Calculated properties

crystal & space group & case & lab value & theory & remark & result \\
\hline
C2 N3 Nb5 & No. 187 & B dopant on a C site, 1/8 substitution & - & GGA-PBE & - & near-Fermi-level density of states (DOS, window half-width ≈ 0.4 eV) 0.455 states/eV per atom \\
alpha-Sn & Fd-3m & (111) surface, 11.5 Å film, hydrogen-capped & bulk Sn (α, Fd-3m): band gap = 0.0 eV (300 K) & r²SCAN+SOC & doubtful: so small a gap may close between the k-points & calculated band gap Eg 0.1 eV \\
Hf2S3Se & P3m1 & neutral Se vacancy, 24-atom cell, from the pure elements & - & MACE-MPA-0 (machine-learned potential) & doubtful: it includes the strain energy of another functional's geometry & energy of formation 2.1 eV \\
Ni1 Pt1 Te2 & No. 164 & (10-10) facet, 10.8 Å thick film & - & GGA-PBE & - & work function φ 4.7 eV \\
Cu2 Ge1 Se3 & No. 9 & (010) facet, 11.8 Å thick film & - & DFT-LDA & doubtful: it includes the strain energy of another functional's geometry & surface energy 0.6 J m-2 \\
Ge1 Mg1 S1 Se1 & No. 160 & neutral S vacancy, 28-atom host supercell & - & GGA-PBE & - & calculated maximum gap around the Fermi energy 0.986 eV; calculated occupied-unoccupied gap 0.986 eV \\
C2 Si1 W1 & No. 156 & (11-20) facet, 4.6 Å thick film & - & GGA-PBE & - & near-Fermi-level density of states (DOS, window half-width ≈ 0.2 eV) 0.421 states/eV per atom \\
ordered Si₀.₆₂₅Ge₀.₃₇₅ & No. 215 & - & - & WC & doubtful: it includes the strain energy of another functional's geometry & ΔH_mix from the Fd-3m end members Ge and Si 14.72 meV per atom \\